r²SCAN-D4//ωB97X-D3(BJ) predicts that the gas-phase dissociation SnH2(vinyl) → SnH2 + C2H3 (remark: not checked against measurements) has a ΔE_diss(0 K) of 2.04 eV. HSE06 on r²SCAN geometries predicts that the cubic stacking band of 4 layers on (0001) in hexagonal silicon (P6_3/mmc) (both boundaries taken together, periodic images 57 Å apart) (remark: not checked against measurements) has a theoretical band gap of the perfect crystal of 0.970 eV. HSE06-D3(BJ)//r²SCAN+rVV10 predicts that the reaction O-H* + Hf(MeCp)2Me(OMe) → O-Hf(MeCp)2(OMe)* + CH4 (Hf(MeCp)2Me(OMe) = methoxo(methyl)bis(methylcyclopentadienyl)hafnium) on Cu2O(100) with 5.6×10¹⁴ cm⁻² bridging OH (copper native oxide model) (slab cell with a surface area of 1.43 nm²) (remark: r2SCAN+rVV10 missed its lab check on barriers) has a barrier height measured from the adsorbed state of 0.96 eV and a ΔE_TS (vs. separated reactants) of -0.37 eV. binary-encounter-Bethe (BEB) theory on Hartree-Fock orbitals with an ωB97M-V threshold predicts that gaseous PH2(SiMe3) (name: (trimethylsilyl)phosphine) (remark: not checked against measurements) has a k_ion (Maxwellian electrons, k_BT = 2 eV) of 4.6e-16 m³/s, a k_ion (Maxwellian electrons, k_BT = 3 eV) of 3.6e-15 m³/s, a k_ion (Maxwellian electrons, k_BT = 5 eV) of 2.3e-14 m³/s and a k_ion (Maxwellian electrons, k_BT = 10 eV) of 1.2e-13 m³/s. r²SCAN-D4//PBE0-D3(BJ) predicts that the gas-phase reaction [Mg(iPr)2]2 → 2 Mg(iPr)2 (remark: not checked against measurements) has an enthalpy change of dissociation at 298 K of 125.3 kJ/mol. scalar-relativistic r²SCAN gives the isolated neutral O–Zr diatomic system (lowest state found, referenced to the free atoms) (remark: not checked against measurements) an interatomic potential energy U(r) at r = 0.15 Å of 10534.3 eV, an interatomic potential energy U(r) at r = 0.2 Å of 6188.9 eV, an interatomic potential energy U(r) at r = 0.25 Å of 3930.6 eV, an interatomic potential energy U(r) at r = 0.3 Å of 2582.5 eV, an interatomic potential energy U(r) at r = 0.35 Å of 1756.4 eV and an interatomic potential energy U(r) at r = 0.4 Å of 1235.8 eV. r²SCAN ΔSCF gives a metal with a share of the trapped electrons at interstitial H (charge -1; with two electrons trapped on metals) in amorphous In-Ga-Zn oxide (In:Ga:Zn = 1:2:1) (remark: not checked against measurements; a learned potential made the glass; without the cell's charged background, about 0.2 eV higher per unit of positive charge; some sites may ionize in a larger cell; most sites include a lasting rearrangement of the glass; most sites are probably less stable than at charge +1) a Ga 2p ⟨ΔE_b⟩ over 8 Ga sites (zero at the mean Ga binding energy of the film without defects) of -0.54 eV, a minimum Ga 2p core-level binding-energy shift over 8 Ga sites (relative to the Ga mean in the defect-free film) of -1.01 eV, a highest gallium 2p binding-energy shift among the 8 sites occupied by gallium, with that element's mean in the defect-free film taken as zero of -0.10 eV, an In 3d ⟨ΔE_b⟩ over 14 In sites (zero at the mean In binding energy of the film without defects) of -0.45 eV, a minimum In 3d core-level binding-energy shift over 14 In sites (relative to the In mean in the defect-free film) of -0.90 eV and a highest indium 3d binding-energy shift among the 14 sites occupied by indium, with that element's mean in the defect-free film taken as zero of 0.06 eV. ωB97M(2)//PBE0-D3(BJ) gives the gas-phase reaction [ZnHI]2 → 2 ZnHI (remark: not checked against measurements) an enthalpy change of dissociation at 298 K of 61.2 kJ/mol. B3LYP-D4/C-PCM with 12 explicit outer waters predicts that [Cd(C2H3N3)(H2O)5]²⁺ in aqueous solution (octahedral, singlet, ligand bound by 1 ring N, protonated at ring N; ligand, in any protonation state: 1,2,4-triazole) has an average Cd–N(ring) bond length of 2.283 angstrom, an average Cd–O distance to the coordinated water molecules of 2.370 angstrom, a total number of HBs donated to the outer solvating waters of 11 and a n_HB accepted from outer-shell waters of 4. DFT-LDA gives tetragonal Hf0.5Zr0.5O2:Ge,Ti (P42/nmc, 3.12% Ge and 3.12% Ti relative to all cations) (cell and ions relaxed to zero stress, single Hf15Zr15GeTiO64 SQS cell) (remark: not checked against measurements) a theoretical bandgap energy (counting any defect levels) of 3.29 eV. LC-ωPBE predicts that a Si dangling bond bonded to two Si atoms and one O atom near the SiO2/strained Si0.75Ge0.25(001) interface, Si0.75Ge0.25 at the in-plane lattice constant of Si (0.7 Å into the Si0.75Ge0.25 from interface 2, total charge 0, reaction: Si• + HF → Si-F + H) (remark: one path at one site in one model; the released atom ends up bonded, not free; not checked against measurements) has a relative energy of the initial state (zero: separated neutral dangling bond and HF gas molecule) of 0.45 eV, a saddle-point energy relative to the neutral dangling bond and HF at infinite separation of 1.65 eV, an E_FS − E(DB⁰) − E(HF, gas) of -0.24 eV and a reaction energy at infinite separation of reactants and products of 0.18 eV. ωB97M-V//ωB97X-D3(BJ) predicts that the gas-phase dissociation SiHBrI2 → SiBrI2 + H (remark: not checked against measurements) has a ΔE_diss(0 K) of 3.62 eV. HSE06 on r²SCAN geometries gives an O atom (bonded to 2 In and 2 Zn at 1.93 to 2.19 Å) in amorphous indium gallium zinc oxide with an atomic ratio of In:Ga:Zn = 3:1:2 (non-defective cell, melt-quench realization 2) (remark: such values missed their lab check; a learned potential made the glass) a ¹⁷O NMR quadrupolar coupling parameter C_Q of -2.18 MHz. r²SCAN + T-matrix and Boltzmann transport gives Mo on Al's site in zinc-blende AlP (F-43m) (charge +1, 2 unpaired electrons, no free-carrier scattering, 1e20 defects/cm³) (remark: this method missed its lab check on dopants that give free carriers; the defect's scattering is probably a little low; leaves out scattering by the defect's spin or reorientation) a lattice thermal conductivity at room temperature with defect scattering from force-constant changes only of 81.6 W m-1 K-1. HSE06 ΔSCF on r²SCAN+rVV10 geometries predicts that a C atom (in a molecule with no bond to the surface; bonded to 3 H and C; one of 2 alike) of intact adsorbed 3-hexyne on amorphous SiO2 with 4.1 OH per nm² (coverage 0.69 per nm²) (remark: not checked against measurements; one small patch, and a learned potential made the glass; the surface is metastable, as it has a lower form) has a core-level C 1s binding-energy shift (relative to C bonded to 3 H and C in gaseous hexyne) of -0.32 eV. RPBE gives the Σ9 (114)[1-10] symmetric tilt grain boundary in bcc W (pulled along its normal at 0 K with the lateral lattice held, 34-site bicrystal 4.5 Å across at its narrowest with boundaries 13 Å apart, 520 eV cutoff) (remark: not checked against measurements; usually a few % past an instability) an ideal strength in tension, taken as the highest normal stress of 31.1 GPa. rev-vdW-DF2 gives an ordered monolayer of the thiol C11H24OS (R-SH → RS* + ½ H2, R = 11-hydroxyundecyl) on clean ruthenium (0001) surface (remark: not checked against measurements; a small difference, which magnifies errors) a grafting energy per additional molecule between grafting densities of 3.97 and 4.54 nm⁻² (negative = favourable) of -3.1 eV and a grafting energy per additional molecule between grafting densities of 4.54 and 5.29 nm⁻² (negative = favourable) of -2.6 eV. RPBE on r²SCAN+rVV10 geometries predicts that Mo (single atom) / free-standing pristine 1L GaSe (remark: the same calculation in r2SCAN+rVV10 missed its lab check) has a binding energy at the most stable site, relative to the free atom (positive = bound) of 2.69 eV. r2SCAN meta-GGA predicts that a Zn atom (with a share of the trapped electrons; neighbours O at 1.97, 2.02 and 2.14 Å; nearest metal Zn at 2.55 Å; 1.67 Å from the defect) at an O vacancy (charge 0; the missing O was bonded to 4 Zn; nearest metals Zn at 1.7 Å, Zn at 1.9 Å, Zn at 1.9 Å, Zn at 3.0 Å and In at 3.4 Å) in amorphous In-Ga-Zn oxide (In:Ga:Zn = 1:1:4) (remark: such values missed their lab check; a learned potential made the glass) has a ⁶⁷Zn quadrupole coupling constant (C_Q) of 22.8 MHz and an electric-field-gradient (EFG) asymmetry η of 0.46. a mean-field microkinetic model on optB88-vdW//rev-vdW-DF2 (worse than guessing on published processes) predicts that thermal Mo ALD on Mo(110) using MoH2(EtCp)2 followed by H2 (doses: 10 Pa for 2 s then 100 Pa for 10 s, with 5 s purges) (remark: this model missed its lab check; the precursor already loosens a ligand as it lands; the model has no sink for the precursor's carbon, so any that stays limits growth; no growth of Mo, with solid C favoured; that may be false, as this functional puts deposition too far uphill) has a net GPC (Mo, 300 °C) of 0.00 atoms/nm² and a net GPC (Mo, 400 °C) of 0.00 atoms/nm². ωB97M-V//ωB97X-D3(BJ) predicts that gaseous GaEt2 (name: diethylgallium) has a cation energy change on optimisation from the neutral molecule's geometry of -1.08 eV and a ΔE_relax (anion, neutral geometry → anion geometry) of -0.33 eV. r²SCAN-D4//ωB97X-D3(BJ) gives the gas-phase dissociative ionization e⁻ + Si(NH2)(OMe)3 → Si(OMe)3 + NH2⁺ + 2 e⁻ (remark: not checked against measurements) a thermodynamic threshold energy at 0 K of 15.69 eV. B2GP-PLYP-D3(BJ)//ωB97X-D3(BJ) gives the gas-phase dissociation α-terpinene → C7H9 (SMILES CC1=CC=[C]CC1) + iPr (parent molecule: 1-isopropyl-4-methyl-1,3-cyclohexadiene) (remark: not checked against measurements) a ΔE_diss(0 K) of 4.25 eV. RPBE on r²SCAN+rVV10 geometries predicts that one Ga atom on a defect-free, freestanding hexagonal SiO2 bilayer (remark: not checked against measurements) has an energy barrier for passing through the monolayer from the landing site of 1.19 eV. RPBE at r²SCAN's lattice gives N incorporated on the O sublattice in monoclinic gallia (q = -1, 4-coordinate O site, point group Cs) a shortest N–Ga bond length at the defect of 1.846 angstrom. RPBE//r²SCAN+rVV10 predicts that the reaction H* + H* → H2(g) (recombinative desorption) at the two atoms of one dimer (Si-H and Si-H) on H-covered Si0.5Ge0.5(001)-2×1, strained to the lattice of Si (−2.0%) (2.36 nm² cell) (remark: r2SCAN+rVV10 missed its lab check on barriers; one random arrangement of the alloy) has an activation energy of 2.49 eV and a reverse barrier height with respect to the products in their adsorbed state of 0.74 eV. r²SCAN+rVV10 gives Br adatom on a bare RuAl(110) slab (1.00 adsorbates per nm²) a shortest Br(adsorbate)-Ru(surface) bond length of 2.55 angstrom. r²SCAN+rVV10 gives polar orthorhombic (Pca21) Hf0.5Zr0.5O2 with Al on 6.25% of the cation sites and compensating vacancies on 1.56% of the O sites (lattice-matched to the polar phase's (001) plane under 0% biaxial strain, own minimum-energy orientation, cation disorder from a single Hf15Zr15Al2O63 SQS) an effective CN of O of 3.3 and a mean bond length around O of 2.113 angstrom. ωB97X-D3(BJ) predicts that gaseous ZnHPh (name: hydrido(phenyl)zinc) has a Hirshfeld charge on Zn of 0.42 e, a Hirshfeld charge on the terminal H atom bonded to the central Zn of -0.17 e and a Hirshfeld charge on the phenyl ligand of -0.25 e. r2SCAN meta-GGA gives an O atom (bonded to 2 In and 1 Ga at 1.79 to 2.12 Å) in amorphous indium gallium zinc oxide with an atomic ratio of In:Ga:Zn = 10:1:1 (non-defective cell, melt-quench realization 1) (remark: such values missed their lab check; a learned potential made the glass) a ¹⁷O NMR quadrupolar coupling parameter C_Q of 4.94 MHz and an electric-field-gradient (EFG) asymmetry η of 0.34. r²SCAN-D4//ωB97X-D3(BJ) gives the dissociative (e,2e) ionization of gas-phase RhO(OH)2 to OH⁺ and neutral RhO(OH) (remark: not checked against measurements) a thermodynamic threshold energy at 0 K of 16.33 eV. DFT (PBEsol) gives Cd-substituted ZnO in the zinc blende structure, with a Cd cation site fraction of 25% (cell and ions relaxed to zero stress, single Zn36Cd12O48 SQS cell) (remark: not checked against measurements) a lattice parameter a of 4.667 angstrom.